Simulation summary

Crystal  Space group  Method  Mean distance from Re to its 6 nearest neighbours [Å]
monoclinic Re3S3Se2Te  Cm  r²SCAN+rVV10  2.495